First-principles data

GGA-PBEsol predicts that BaAl2Ga2 [Cmm2] (2 + 2 superlattice) has a V/N of 22.2 Å3/atom.
PET-MAD-S 1.6 (machine-learned potential) gives CuAu-ordered Ga2SbAs ((1,1) superlattice) a V/N of 25.8 Å3/atom.
MACE-MPA-0 (machine-learned potential) predicts that TaNb2N3 [#8] has a V/N of 10.9 Å3/atom.
GGA-PBEsol predicts that HfMoN2 [#187] has a V/N of 10.6 Å3/atom.
GGA-PBE predicts that HgHfO3 [#167] has a V/N of 13.2 Å3/atom.
MACE-MPA-0 (machine-learned potential) predicts that YScO3 (yttrium scandate) [#194] has a V/N of 13.9 Å3/atom.
PET-MAD-S 1.6 (machine-learned potential) gives AlInB2Sb4 [#115] ((1,1) superlattice) a V/N of 24.5 Å3/atom.
PW91 predicts that γ-titanium aluminide ((1,1) superlattice) has a V/N of 16.2 Å3/atom.
revPBE predicts that MoWO6 [#166] ((2,2) superlattice) has a V/N of 14.1 Å3/atom.
r2SCAN+D3(BJ) gives HfTiSe2TeS [#156] ((2,2) superlattice) a V/N of 24.0 Å3/atom.
SevenNet-0 (machine-learned potential) gives Li2TaNbO6 [#146] ((2,2) superlattice) a V/N of 11.0 Å3/atom.
GGA-PBEsol gives Co6NiPd [Pmm2] (1 + 1 superlattice) a V/N of 11.0 Å3/atom.
GGA-PBEsol gives SnCdSe2 [R-3m] a V/N of 24.4 Å3/atom.
r²SCAN gives Cd4TeSSe2 [#156] ((3,3) superlattice) a V/N of 29.5 Å3/atom.
GGA-PBE gives CeLaTa2S2 [#99] a V/N of 24.1 Å3/atom.
GGA-PBE gives Sr2TiSnO6 [#225] ((1,1) superlattice) a V/N of 13.0 Å3/atom.
BLYP gives NaAgCl2 [#123] ((1,1) superlattice) a V/N of 23.7 Å3/atom.
GGA-PBEsol gives In2GaAs2Sb [P3m1] a V/N of 28.3 Å3/atom.
PET-OMat-S (machine-learned potential) predicts that AlInGa2Sb4 [#7] ((2,2) superlattice) has a V/N of 31.7 Å3/atom.
PET-OMat-S (machine-learned potential) predicts that Mn2CuCoSnGe [#156] ((2,2) superlattice) has a V/N of 14.2 Å3/atom.
r²SCAN gives HfZrTi2Si2Ge2 [#6] ((1,1) superlattice) a V/N of 16.6 Å3/atom.
vdW-DF-cx predicts that HfTiN [#31] has a V/N of 13.7 Å3/atom.
SevenNet-l3i5 (machine-learned potential) gives Co2PtCu [#10] a V/N of 12.5 Å3/atom.
GGA-PBE predicts that MgHgTe2 [P3m1] has a V/N of 36.0 Å3/atom.